{"compound": "bond scission of adsorbed SiH2CH3 that gives SiHCH3* and H* on copper (111)", "method": "rev-vdW-DF2", "remark": "not checked against measurements", "reaction energy relative to isolated adsorbed species, without coadsorbate interactions [eV]": 0.05}
{"compound": "reaction ring-C6* → chain-C6* on Al/Ni-terminated NiAl(110)", "system": "chain-C6: a chain of bare carbon atoms, ring-C6: a ring of bare carbon atoms", "method": "RPBE//rev-vdW-DF2", "remark": "not checked against measurements", "reaction energy relative to isolated adsorbed species, without coadsorbate interactions [eV]": -1.62}
{"compound": "dried a-SiO2 substrate with strained Si exposed at the surface and free OH at 1.4 groups/nm²", "system": "reaction BCl3 → BCl2* + Cl* (opening one of the surface's Si-O bonds), supercell area of 1.45 nm²", "method": "HSE06-D3(BJ)//r2SCAN+rVV10", "remark": "not checked against measurements; one patch of a glass that a learned potential made; the slab has a lower form", "energy change of reaction from isolated reactants to adsorbed products [eV]": -1.85}
{"compound": "clean Ru(0001) surface", "system": "reaction HfCp(NMe2)3 → Hf(C5H5)(NMe2)2* + NMe2* (HfCp(NMe2)3 = (cyclopentadienyl)tris(dimethylamido)hafnium) at a full inhibitor layer of 1,3-dimethylimidazol-2-ylidene (bound by IMe → C5H7N2* + ½ H2; 3.8 per nm²), less one molecule per cell,, supercell area of 1.57 nm²", "method": "optB88-vdW//r2SCAN+rVV10", "remark": "not checked against measurements; a product has no bond to the surface, and might desorb", "energy change of reaction from isolated reactants to adsorbed products [eV]": 0.75}
{"compound": "wurtzite CoO(0001) with 5.7 bridging OH per nm² (a model of native cobalt oxide)", "system": "reaction [C2H3O2]* + MoCl5 → Cl* + [C2H3O2]MoCl4* at a full inhibitor layer of acetic acid (bound by AcOH + OH* → C2H3O2* + H2O; 5.7 per nm²), supercell area of 1.40 nm²", "method": "rev-vdW-DF2//r2SCAN+rVV10", "remark": "not checked against measurements; its electronic state is in doubt; other bonds change too; this method nearly closes the oxide's gap", "energy change of reaction from isolated reactants to adsorbed products [eV]": -0.41}
{"compound": "H-covered Si0.75Ge0.25(001) 2×1 surface, epitaxially strained by −1.0% to match Si", "system": "reaction H* + H* → H2(g) (recombinative desorption) at the two atoms of one dimer (Ge-H and Ge-H), surface supercell of 2.36 nm²", "method": "ωB97M-V//r2SCAN+rVV10 with a CCSD(T) cluster correction", "remark": "not checked against measurements; one random arrangement of the alloy", "net reaction energy to the desorbed, separated products [eV]": 1.56, "energy of reaction to the adsorbed products (desorption not included) [eV]": 1.51, "energy cost of desorbing the gaseous product from the surface [eV]": 0.05}
{"compound": "the reaction chain-C6* → 2 CCC* on Si-terminated PtSi(011) (axes b < a < c)", "system": "chain-C6: a chain of bare carbon atoms", "method": "r2SCAN+rVV10//rev-vdW-DF2", "remark": "not checked against measurements; the surface itself rearranges", "reaction energy relative to isolated adsorbed species, without coadsorbate interactions [eV]": 1.16}
{"compound": "cyclo[CH2CH2CH2CH2CH2CH](ads) → cyclo[CH2CH2CH2CH2CHCH](ads) + H(ads) over Al-terminated Al3Ti (110)", "method": "optB88-vdW//rev-vdW-DF2", "remark": "not checked against measurements", "reaction energy relative to isolated adsorbed species, without coadsorbate interactions [eV]": 0.41}
{"compound": "surface reaction Al(CH3)3(ads) + ScCl3(ads) → Al(CH3)3Cl(ads) + ScCl2(ads) on Al/Sc-terminated Al3Sc(111)", "method": "optB88-vdW//rev-vdW-DF2", "remark": "this method puts whole depositions too far uphill; an adsorbate has partly split", "reaction energy relative to isolated adsorbed species, without coadsorbate interactions [eV]": 1.04}
{"compound": "Si(100)-(2×1):Cl with one Cl on each dimer atom", "system": "etch step (*Ge)2(*SiCl)SiCl → the surface without it + SiCl2(g) (SiCl2 leaving, with its neighbour's Cl; Ge in place of two of the site's Si neighbours), cell area 1.18 nm²", "method": "rev-vdW-DF2//r2SCAN+rVV10", "remark": "not checked against measurements; for the first to leave a perfect terrace", "ΔE_rxn before desorption of the products [eV]": 3.87}
{"compound": "bond scission of adsorbed IrO(CH2CHCH2) that gives Ir(CH2CHCH2)* and O* on iridium (111)", "method": "RPBE//rev-vdW-DF2", "remark": "this method puts whole depositions too far uphill", "reaction energy relative to isolated adsorbed species, without coadsorbate interactions [eV]": -0.36}
{"compound": "the reaction CH3NCH* → CH3NC* + H* on Si/Ti-terminated C54-TiSi2(131) (axes a < b < c)", "method": "RPBE//rev-vdW-DF2", "remark": "not checked against measurements", "reaction energy relative to isolated adsorbed species, without coadsorbate interactions [eV]": 0.41}
{"compound": "GaN(0001), with three F for every four top Ga atoms", "system": "etch step *GaF2 + *N + HF(g) + HF(g) → *GaF2-F + *N-H + HF(g) (HF splitting its H-F bond over GaF2 and N, with a second HF as the proton's relay), cell area 1.05 nm²", "method": "r2SCAN+rVV10", "remark": "not checked against measurements; other bonds change too; the polar slab has an unscreened field; the product isn't quite the equation's", "E_rxn, isolated reactants to isolated products [eV]": -0.72, "final-state energy before desorption, relative to the separated reactants [eV]": -1.11, "desorption energy of the gaseous reaction product [eV]": 0.39}
{"compound": "the reaction CH2C(C)O* + O* → CHC(C)O* + OH* on Rh(211)", "method": "RPBE//rev-vdW-DF2", "remark": "not checked against measurements", "reaction energy relative to isolated adsorbed species, without coadsorbate interactions [eV]": -0.16}
{"compound": "elementary step *MoF → *Mo + *F on the Si-terminated tetragonal MoSi2(112) surface", "method": "rev-vdW-DF2", "remark": "this method puts whole depositions too far uphill", "reaction energy relative to isolated adsorbed species, without coadsorbate interactions [eV]": 0.08}
{"compound": "the reaction CH3CHC(O)CHCHCCH* + O* → CH2CHC(O)CHCHCCH* + OH* on Mo(110)", "method": "optB88-vdW//rev-vdW-DF2", "remark": "not checked against measurements", "reaction energy relative to isolated adsorbed species, without coadsorbate interactions [eV]": 0.58}
{"compound": "a-SiCN:H with 21 at.% H (modeled as Si46N32C26H28)", "system": "reaction Si-C + H2O → Si-OH + H-C of one molecule with one Si-C bond, at a representative 2.08 Å Si–C bond, attacked Si coordinated by 1 H, 1 N and 2 C, leaving C by 1 H and 3 Si at 93°, 120° and 138° to the bond", "method": "r2SCAN on r2SCAN+rVV10 geometries", "remark": "the same calculation in r2SCAN+rVV10 missed its lab check on reaction energies; the glass is a bond-switching model; other bonds change too; this glass's gap and easiest reactions may be those of defects", "reaction energy ΔE referenced to the isolated molecule and the bare glass, negative if favorable [eV]": -0.96}
{"compound": "HfSiO4 glass", "system": "reaction Hf-O + H2 → Hf-H + H-O of one molecule with one Hf-O bond, one typical bond, r = 2.06 Å, θ(Hf–O–Hf) = 111°/115° to it, nearest neighbors of attacked Hf: 6 O, of leaving O: 3 Hf", "method": "r2SCAN on r2SCAN+rVV10 geometries", "remark": "the same calculation in r2SCAN+rVV10 missed its lab check on reaction energies; a learned potential made the glass; other bonds change too; the search is unsure in glasses with a metal; the attacked bond doesn't fully break", "reaction energy ΔE referenced to the isolated molecule and the bare glass, negative if favorable [eV]": 1.35}
{"compound": "decomposition of surface-bound CCCCC to surface-bound CCC and C2 on silicon-terminated NiSi2(111)", "method": "rev-vdW-DF2", "remark": "not checked against measurements", "reaction energy relative to isolated adsorbed species, without coadsorbate interactions [eV]": 0.53}
{"compound": "dissociation of adsorbed CH2CCCHCHCH into adsorbed CH2CCCHCHC and H on the Al/Ir-terminated IrAl(110) surface", "method": "r2SCAN+rVV10//rev-vdW-DF2", "remark": "not checked against measurements", "reaction energy relative to isolated adsorbed species, without coadsorbate interactions [eV]": 0.13}
{"compound": "bond scission of adsorbed CH2NC(CH3)NC that gives CHNC(CH3)NC* and H* on cobalt (0001)", "method": "r2SCAN+rVV10//rev-vdW-DF2", "remark": "not checked against measurements", "reaction energy relative to isolated adsorbed species, without coadsorbate interactions [eV]": 0.02}
{"compound": "bare TiN(100)", "system": "reaction MoOF4 → MoOF3* + F* at a full inhibitor layer of aniline (bound by aniline → C6H6N* + ½ H2; 4.5 per nm²), less one molecule per cell,, 1.78 nm² cell", "method": "optB88-vdW//r2SCAN+rVV10", "remark": "not checked against measurements", "energy change of reaction from isolated reactants to adsorbed products [eV]": -4.36}
{"compound": "dissociation of adsorbed BBB into adsorbed B2 and B on the Al/Co-terminated CoAl(110) surface", "method": "rev-vdW-DF2", "remark": "not checked against measurements; the surface itself rearranges", "reaction energy relative to isolated adsorbed species, without coadsorbate interactions [eV]": 0.59}
{"compound": "cleavage of hydrogen from surface-bound CH3O, with HCHO and H both staying adsorbed, on Mo3Si(110) terminated by silicon", "method": "rev-vdW-DF2", "remark": "not checked against measurements", "reaction energy relative to isolated adsorbed species, without coadsorbate interactions [eV]": 0.74}